CrSiO3(OH) [Pm]
functional: r²SCAN
ρ: 4.42 g/cm³
formation energy ΔEcp relative to the most competing phases: 128 meV per atom
energy of cohesion: 5.39 eV/atom

BaMn2O5 [R-3m]
functional: r2SCAN+U
ρ: 5.34 g/cm³
formation energy ΔEcp relative to the most competing phases: 14 meV per atom

SrCuBi [P63/mmc]
functional: GGA-PBE
ρ: 7.03 g/cm³
formation energy ΔEcp relative to the most competing phases: 25 meV per atom
energy of cohesion: 3.09 eV/atom
density of states at the Fermi level: 0.04 per eV per atom

UFeAs2 [P4/nmm]
functional: r²SCAN
ρ: 9.78 g/cm³
formation energy ΔEcp relative to the most competing phases: -31 meV per atom
energy of cohesion: 4.66 eV/atom
density of states at the Fermi level: 0.23 per eV per atom